First-principles data

crystal & theory & remark & thermochemical threshold energy at 0 K [eV] \\
\hline
electron-induced dipolar dissociation of gaseous InF3 into F⁻ and InF2⁺ & B2GP-PLYP-D3(BJ)//ωB97X-D3(BJ) & not checked against measurements & 10.00 \\
the gas-phase dissociative electron attachment e⁻ + ZrCpF → ZrF + Cp⁻ & r2SCAN-D4//ωB97X-D3(BJ) & not checked against measurements; a ground state's spin is unsure & 2.97 \\